Computed values

Formula; Space group; System; Theory; Remark; Result
AlB2P2As; I-4m2, no. 119; -; PBEsol on HSE06 bands+SOC; doubtful; "isotropically averaged hole mobility (T = 300 K) 1049 cm²/Vs; μh in the basal plane at 300 K 1072 cm²/Vs; μh,c (300 K) 1004 cm²/Vs; mean μp within the strained plane at T = 300 K 1072 cm²/Vs; μh,⊥ (⊥ to strained plane, T = 300 K) 1004 cm²/Vs"
CsKS; P4/nmm; -; PET-OMAD-S (machine-learned potential); -; lowest optical phonon frequency at Γ (imaginary shown as negative) 43.76 cm^-1
SnGeTe3; P-31m; -; optB86b-vdW; -; E_form -0.15 eV atom⁻¹
OsRuSe4; P21/c; -; PBEsol; -; "vL (polycrystal) 5.719 km s⁻¹; speed of sound (shear waves, polycrystal) 3.354 km s⁻¹; ΘD (elastic) 427.3 K"
InSbGeS4; R3m; -; rVV10; -; harmonic average of the effective mass of holes over crystal directions 0.710 mₑ
Cd2InZnSr; C2, no. 5; -; r2SCAN+rVV10+SOC; -; cell volume per atom 24.6 A^3/atom
Ni5Sb; Cmmm, no. 65; -; r2SCAN+rVV10; -; E_form -0.03 eV atom⁻¹
Mn4Mg4Si3Ge; I4mm, no. 107; +1.5% uniaxial strain parallel to [110]; HSE06; not the ground state; calculated Eg 0.00 eV
Mg6SSe2Te3; Pm, no. 6; -; r²SCAN; -; calculated Eg 2.54 eV
CaMgAsO4F; C2/c; -; B1WC; -; calculated Eg 5.97 eV
ScO2; C2/m; +3% uniaxial strain along [100], other dimensions held; HSE06; without LO-TO splitting; highest optical phonon frequency at Γ 1013 cm^-1
Au2SrO4; I41/a, no. 88; -; PBEsol+D3; doubtful: it includes the strain energy of another functional's geometry; E_form -1.30 eV atom⁻¹
Ba4P2S; Cmce; -; PBEsol; -; cell volume per atom 36.6 A^3/atom
In3Na; I4/mmm, no. 139; -; PET-OMAD-S (machine-learned potential); -; E_form -0.10 eV atom⁻¹
Cu8PtNi; P2/m, no. 10; -; SevenNet-l3i5 (machine-learned potential); -; E_form -0.04 eV atom⁻¹
CdBe7S5Se3; P3m1; +1.5% biaxial strain in the (0001) plane, other dimensions held; r²SCAN; without LO-TO splitting; highest optical phonon frequency at Γ 626 cm^-1